Simulation summary

Crystal, Case, Method, Remark, Result
α-cristobalite SiO2(101) with 4.9 single silanols per nm², "Cl atom (in AlCl; bonded to Al) of reacted AlCl (turned into AlClHO (with OH from the slab, on O and Si)), coverage 0.61 per nm²", PBEsol ΔSCF on r2SCAN+rVV10 geometries, "its lab check passed, but had no case like this; other products may be lower", BE(Cl 2p3/2) relative to E_vac of the surface prior to adsorption (single-line experimental calibration) 204.67 eV
melt-quenched amorphous InGaZnO4 (quench rate 3 K/ps), "Ga atom (bonded to 4 O; 3.50 Å from the defect) at an O vacancy (charge 0; the missing O was bonded to 1 In, 1 Ga and 1 Zn; nearest metals Ga at 1.5 Å, Zn at 1.8 Å, In at 1.8 Å, In at 3.4 Å and Zn at 3.4 Å)", r2SCAN meta-GGA, not checked against measurements; a learned potential made the glass; with the core hole its sign may differ, initial-state ΔBE(Ga 1s) vs. the Ga mean in the defect-free film -0.44 eV; defect-induced initial-state shift in the Ga 1s binding energy of the same atom 0.22 eV
non-crystalline HfO2 carrying 6.7 OH per nm² of surface, "N atom (bonded to 3 C; one of 2 alike) of intact adsorbed 1,3-dimethylimidazol-2-ylidene, surface concentration Γ = 0.84 nm⁻²", HSE06 ΔSCF on r2SCAN+rVV10 geometries, "its lab check passed, but had no case like this; one small patch, and a learned potential made the glass", BE(N 1s) relative to E_vac of the surface prior to adsorption (single-line experimental calibration) 405.75 eV
Ru(0001) with 25% of its top-layer atoms replaced by Ni, -, r2SCAN+rVV10, the added element's arrangement is assumed, E_vac − EF 5.01 eV